Si vacancy close to the SiO₂/4H-SiC interface, SiO₂ covering both polar faces of the 4H-SiC, within the 4H-SiC layer, 3.8 Å from its C-polar (0001̄) face adjoining SiO₂ at interface 2, site bonded to 4 C by HISS (remark: one site in one model; the defect moves or rebonds away from this site; the same calculation in HSE06 missed its lab check) => thermodynamic transition level ε(+2/+1) relative to the 4H-SiC valence band maximum 1.42 eV, thermodynamic transition level ε(+1/0) relative to the 4H-SiC valence band maximum 2.22 eV, thermodynamic transition level ε(0/-1) relative to the 4H-SiC valence band maximum 2.07 eV